{"compound": "monoclinic ZrO2", "space_group": "P21/c", "system": "Si on Zr's site next to interstitial O, charge +1, spin 1/2, about C1 symmetry, nucleus: O with 1 O at 1.32 Å and 2 Zr at 2.24 to 2.55 Å, 1.32 Å from the atom with the most spin", "method": "HSE06 hybrid DFT", "¹⁷O A-tensor eigenvalue of smallest magnitude [MHz]": 32.0, "oxygen-17 hyperfine interaction tensor eigenvalue with the middle absolute value [MHz]": 36.7, "¹⁷O principal hyperfine coupling constant (largest in magnitude) [MHz]": -156, "core correction A1c to the ¹⁷O Fermi-contact hyperfine coupling [MHz]": 51.1}